- CH<sub>6</sub>N<sub>2</sub>OS (No. 14): r2SCAN+rVV10 mean Bader charge (C) 1.00 e, mean Bader charge (H) 0.52 e, mean Bader charge (O) -1.24 e, mean Bader charge (N) -1.32 e, mean Bader charge (S) -0.24 e
- GaH<sub>2</sub>Na<sub>3</sub>O<sub>9</sub>P<sub>2</sub> (No. 12): r2SCAN mean Bader charge (Na) 0.89 e, mean Bader charge (Ga) 2.09 e, mean Bader charge (H) 0.63 e, mean Bader charge (P) 3.87 e, mean Bader charge (O) -1.53 e
- CaIr<sub>4</sub>Si<sub>2</sub> (No. 136): r2SCAN mean Bader charge (Ca) 1.41 e, mean Bader charge (Ir) -0.82 e, mean Bader charge (Si) 0.93 e
- Ba<sub>3</sub>CF<sub>7</sub>O<sub>3</sub>Sc (No. 63): r2SCAN mean Bader charge (Ba) 1.73 e, mean Bader charge (Sc) 2.21 e, mean Bader charge (C) 2.34 e, mean Bader charge (O) -1.32 e, mean Bader charge (F) -0.83 e
- orthorhombic RuTe<sub>2</sub>: r2SCAN mean Bader charge (Ru) -0.05 e, mean Bader charge (Te) 0.03 e
- Ag<sub>4</sub>Al<sub>3</sub> (No. 8): r2SCAN mean Bader charge (Ag) -0.54 e, mean Bader charge (Al) 0.72 e
- Cu<sub>2</sub>Sc<sub>7</sub>Se<sub>2</sub> (No. 44): r2SCAN mean Bader charge (Sc) 1.26 e, mean Bader charge (Cu) -2.70 e, mean Bader charge (Se) -1.70 e
- C<sub>2</sub>CrGa<sub>2</sub>Mn<sub>3</sub> (No. 156): r2SCAN mean Bader charge (Cr) 1.00 e, mean Bader charge (Mn) 0.83 e, mean Bader charge (Ga) -0.33 e, mean Bader charge (C) -1.41 e
- V3Rh2Pt (Imma): r2SCAN mean Bader charge (V) 1.08 e, mean Bader charge (Rh) -0.99 e, mean Bader charge (Pt) -1.25 e
- Ti4Mo2Ga3C3 (C2/c): r2SCAN mean Bader charge (Ti) 1.50 e, mean Bader charge (Mo) 0.79 e, mean Bader charge (Ga) -0.72 e, mean Bader charge (C) -1.81 e
- Ca<sub>2</sub>Ga<sub>4</sub>Ni<sub>5</sub> (No. 69): r2SCAN mean Bader charge (Ca) 1.40 e, mean Bader charge (Ni) -0.52 e, mean Bader charge (Ga) -0.05 e
- La<sub>2</sub>Mg<sub>17</sub> (No. 194): r2SCAN mean Bader charge (La) 1.13 e
- AuIrMg<sub>2</sub> (No. 139): r2SCAN mean Bader charge (Mg) 1.62 e, mean Bader charge (Ir) -1.81 e, mean Bader charge (Au) -1.42 e
- C6H4CdNO5P (#14): r2SCAN+rVV10 mean Bader charge (N) -1.32 e, mean Bader charge (H) 0.25 e, mean Bader charge (Cd) 1.42 e, mean Bader charge (C) 0.37 e, mean Bader charge (P) 3.71 e, mean Bader charge (O) -1.40 e
- Ag<sub>3</sub>Br<sub>4</sub> (No. 141): r2SCAN+rVV10 mean Bader charge (Ag) 0.57 e, mean Bader charge (Br) -0.43 e
- AuCo<sub>2</sub>Se<sub>12</sub>Ta<sub>4</sub> (No. 12): r2SCAN+rVV10 mean Bader charge (Co) 0.24 e, mean Bader charge (Au) 0.02 e, mean Bader charge (Ta) 1.73 e, mean Bader charge (Se) -0.62 e
- Co<sub>3</sub>Ni<sub>4</sub> (No. 139): r2SCAN mean Bader charge (Co) 0.11 e, mean Bader charge (Ni) -0.08 e
- CaFeGe<sub>2</sub>Ru (No. 119): r2SCAN mean Bader charge (Ca) 1.40 e, mean Bader charge (Fe) 0.29 e, mean Bader charge (Ru) -0.58 e, mean Bader charge (Ge) -0.55 e
- Ir<sub>2</sub>NiZn<sub>3</sub> (No. 65): r2SCAN mean Bader charge (Ni) -0.06 e, mean Bader charge (Ir) -0.73 e, mean Bader charge (Zn) 0.51 e
- NbVNiIr (Pmmm): r2SCAN mean Bader charge (Nb) 1.06 e, mean Bader charge (V) 0.97 e, mean Bader charge (Ni) -0.51 e, mean Bader charge (Ir) -1.51 e
- RhSc<sub>2</sub>Si<sub>3</sub> (No. 8): r2SCAN mean Bader charge (Sc) 1.53 e, mean Bader charge (Rh) -1.59 e, mean Bader charge (Si) -0.49 e
- CuIrPdZr (No. 47): r2SCAN mean Bader charge (Zr) 1.77 e, mean Bader charge (Ir) -1.12 e, mean Bader charge (Pd) -0.63 e, mean Bader charge (Cu) -0.02 e
- GaNbTa<sub>2</sub> (No. 123): r2SCAN mean Bader charge (Ta) 0.31 e, mean Bader charge (Nb) 0.17 e, mean Bader charge (Ga) -0.78 e
- Ni5Pt7 (Pmmm): r2SCAN mean Bader charge (Ni) 0.33 e, mean Bader charge (Pt) -0.23 e
- CaZn<sub>9</sub>Zr<sub>2</sub> (No. 166): r2SCAN mean Bader charge (Ca) 1.35 e, mean Bader charge (Zr) 1.20 e, mean Bader charge (Zn) -0.42 e
- Cl<sub>2</sub>EuH<sub>6</sub>N<sub>2</sub> (No. 12): r2SCAN+rVV10 mean Bader charge (Eu) 1.60 e, mean Bader charge (N) -1.22 e, mean Bader charge (H) 0.41 e, mean Bader charge (Cl) -0.80 e
- As<sub>4</sub>CaY<sub>3</sub> (No. 13): r2SCAN+rVV10 mean Bader charge (Ca) 1.42 e, mean Bader charge (Y) 1.82 e, mean Bader charge (As) -1.72 e
- MoRh2Zn (P4/mmm): r2SCAN mean Bader charge (Mo) 0.81 e, mean Bader charge (Rh) -0.59 e, mean Bader charge (Zn) 0.37 e
- CsLiSnSe2 (C2/m): r2SCAN+rVV10 mean Bader charge (Cs) 0.78 e, mean Bader charge (Li) 0.87 e, mean Bader charge (Sn) 0.75 e, mean Bader charge (Se) -1.20 e
- HfPd<sub>3</sub>Zr (No. 12): r2SCAN mean Bader charge (Hf) 1.62 e, mean Bader charge (Zr) 1.55 e, mean Bader charge (Pd) -1.06 e
- Au<sub>2</sub>CuGaZn (No. 11): r2SCAN mean Bader charge (Cu) 0.19 e, mean Bader charge (Au) -0.63 e, mean Bader charge (Zn) 0.51 e, mean Bader charge (Ga) 0.55 e
- In<sub>8</sub>PdSn<sub>2</sub> (No. 12): r2SCAN mean Bader charge (Pd) -0.79 e, mean Bader charge (In) 0.17 e, mean Bader charge (Sn) -0.30 e